orthorhombic InGaAlAs3 (010) surface (Imm2), 4.1-Å-thick slab | GGA-PBE | VBM depth below vacuum: 5.08 eV
monoclinic MgCdZnO3 (010) surface (Cm), 6.6-Å-thick slab | HSE06@PBE | VBM depth below vacuum: 7.09 eV
orthorhombic PbGeSSe (100) surface (Pmn21), 10.2-Å-thick slab | GGA-PBEsol | VBM depth below vacuum: 4.46 eV
GeSi3 (Cmcm), (001) surface, 5.9 Å film, hydrogen-capped | GGA-PBE | VBM depth below vacuum: 4.82 eV
rhombohedral Ga5PAs2Sb2 (11-20) surface (R3m), 4.1-Å-thick slab | LDA | VBM depth below vacuum: 5.24 eV
BN (F-43m), (110) surface, 8.9 Å film | LAK | VBM depth below vacuum: 6.93 eV
W2MoTeS2Se3, free-standing 2D crystal | GGA-PBE (remark: doubtful) | VBM depth below vacuum: 5.37 eV
trigonal In2PSb (11-20) surface (P3m1), 6.7-Å-thick slab | GGA-PBE | VBM depth below vacuum: 5.01 eV
As2S3, neutral sulfur-site vacancy (site 2 of 2) in a sheet, supercell of 30 atoms | HSE | VBM depth below vacuum: 6.36 eV
RbKCu2O4 (Amm2), (010) surface, 7.0 Å film | PW91 | VBM depth below vacuum: 3.62 eV
monoclinic W2MoS6 (Cm), free-standing 2D crystal, 1L | rev-vdW-DF2 | VBM depth below vacuum: 6.02 eV
monoclinic AlAsN2O (010) surface (Cc), 8.7-Å-thick slab | GGA-PBEsol | VBM depth below vacuum: 6.40 eV
orthorhombic LuAgSe2 (001) surface (P212121), 13.4-Å-thick slab | GGA-PBEsol | VBM depth below vacuum: 5.81 eV
GaAlAs2 (Cm), (010) surface, 6.0 Å film | GGA-PBEsol | VBM depth below vacuum: 5.40 eV
rhombohedral NaSbSeTe (11-20) surface (R3m), 10.6-Å-thick slab | LDA | VBM depth below vacuum: 4.84 eV
monoclinic Pb2O3 (010) surface (P21/c), 5.8-Å-thick slab | r²SCAN | VBM depth below vacuum: 5.92 eV